Simulation summary

r²SCAN predicts that Sc4HfAu5 (space group P4/mmm) has a shortest Sc–Au bond length of 2.93 angstrom and a shortest Hf–Au bond length of 2.94 angstrom.
r²SCAN+rVV10 predicts that NbOCl2 (niobium oxide dichloride) (space group C2) has a shortest Nb–O bond length of 1.81 angstrom and a shortest Nb–Cl bond length of 2.44 angstrom.
r²SCAN+U+rVV10 gives CoMn2O6 (space group C2/m) a shortest Co–O bond length of 1.87 angstrom and a shortest Mn–O bond length of 1.89 angstrom.
r²SCAN predicts that HfPd3Ga2 (space group P-3m1) has a shortest Pd–Ga bond length of 2.48 angstrom and a shortest Hf–Pd bond length of 2.73 angstrom.
r²SCAN+U gives Ni2Fe3W(PO4)6 (space group R3) a shortest P–O bond length of 1.50 angstrom, a shortest Fe–O bond length of 1.91 angstrom, a shortest W–O bond length of 1.91 angstrom and a shortest Ni–O bond length of 2.08 angstrom.
r²SCAN gives ZrIr2Si2 (space group P4/nmm) a shortest Ir–Si bond length of 2.30 angstrom and a shortest Zr–Si bond length of 3.06 angstrom.
r²SCAN+rVV10 predicts that KGaZrCl6 (space group P42nm) has a shortest Zr–Cl bond length of 2.46 angstrom, a shortest Ga–Cl bond length of 2.82 angstrom and a shortest K–Cl bond length of 3.05 angstrom.
r²SCAN+rVV10 gives MnTi4Te8 (space group C2/m) a shortest Ti–Te bond length of 2.73 angstrom and a shortest Mn–Te bond length of 2.80 angstrom.